Within HSE06 on r2SCAN geometries, an O atom (bonded to 1 In and 2 Ga; 3.95 Å from the defect) at interstitial H (charge +1; as a hydroxyl; nearest metals In at 2.8 Å, In at 2.8 Å, Ga at 2.8 Å, In at 2.9 Å and Ga at 2.9 Å) in amorphous InGaZnO4 of low density (4.75 g/cm³) (remark: such values missed their lab check; a learned potential made the glass) is found to have a quadrupole coupling C_Q of ¹⁷O of 4.86 MHz.
*WOF₄ + *SiCl₃ → *WOF₃ + *SiCl₃F on Si-terminated tetragonal-phase WSi₂(112) was studied in r2SCAN+rVV10//rev-vdW-DF2 (remark: the same calculation in rev-vdW-DF2 missed its lab check; further bonds break past the saddle), where its activation barrier from the separately adsorbed reactants equals 0.79 eV.
Within r2SCAN-D4//ωB97X-D3(BJ), the dissociation of gaseous Mo(C₆H₆)(CO)₂ into Mo(C₆H₆)(CO) and CO (remark: not checked against measurements) is found to have a bond dissociation energy at 0 K of 2.37 eV.
an O dangling bond (backed by one Al) near the interface of amorphous Al₂O₃ on monolayer WSe₂ (1.2 Å into the amorphous Al2O3 from interface 2, Fermi level at the VBM of monolayer WSe2, against H2 molecules) was studied in HISS (remark: one site in one model; not checked against measurements), where its formation energy from the H-passivated site (charge 0) equals 2.92 eV.